Computed values

r2SCAN predicts that a neutral Ge vacancy (next to 3 Te) in SnGe4STe4 [Cm] (30-atom cell, from the pure elements) (remark: doubtful: it includes the strain energy of another functional's geometry) has a formation energy E_f of 0.0 eV.